Simulation summary

PBEsol predicts that an isolated sheet of Zn2PBr (uniaxial strain of -0.75% parallel to the shortest primitive vector) has a mean distance to the nearest neighbour of 2.351 Å, a height between the outermost atoms of 3.630 Å, a shortest distance from P to its first shell of neighbours of 2.249 Å, a longest distance from P to its first shell of neighbours of 2.284 Å and a transverse strain in the plane of 0.358 %. LDA predicts that Ga2NP in P-6m2, #187 (remark: doubtful) has a density of states within about 0.2 eV of the Fermi level of 0.063 states/eV per atom. PBEsol gives an isolated sheet of ZrPtS2Se2 (uniaxial strain of +3% parallel to the shortest primitive vector) (remark: doubtful) an electron affinity of 5.22 eV. PBEsol predicts that MgGa2GeN4 in I-4, #82 (biaxial ε_∥ = +0.75%, (001) plane) has a lattice constant a of 4.538 Å, a lattice constant c of 9.023 Å, a density of 5.227 g/cm³, a mean distance to the nearest neighbour of 1.924 Å, a shortest distance from Ge to its first shell of neighbours of 1.884 Å and a longest distance from Ge to its first shell of neighbours of 1.884 Å. B3LYP gives RbOH in P21/m, #11 a calculated band gap of 4.88 eV. LDA predicts that SrZrO2 in R3m, #160 (remark: doubtful: it includes the strain energy of another functional's geometry) has an energy of formation of -2.71 eV per atom. PBEsol gives ScInGa2O6 in R3 (R3 order with 46% unlike pairs) a volume of 11.0 Å³ per atom. PBEsol predicts that Ba2In2O5 in Ima2 (remark: doubtful) has a hole mass (harmonic mean over directions) of 0.703 m_e.